Calculated properties

formula	symmetry	system	functional	remark	me* [m0]	measured
monoclinic SiO2	Cc, no. 9	-4.5% uniaxial strain along [100], other dimensions held	r2SCAN meta-GGA	-	0.55	SiO2 (amorphous): electron mass = 0.5 m_e (film, tunnelling effective mass, thermally grown thin oxide, Fowler-Nordheim tunnelling)
rhombohedral GaS	R-3m, no. 166	+2.4% biaxial strain in the (0001) plane	DFT-LDA	-	0.16	-
GeSe	-	sheet, +0.8% uniaxial strain in its plane, at right angles to a shortest lattice vector	LAK	doubtful: the k-points may have missed a band edge, or a crossing of bands	0.32	-
cubic Cs3ScCl6	Fm-3m, no. 225	-	SCAN	doubtful	2.09	-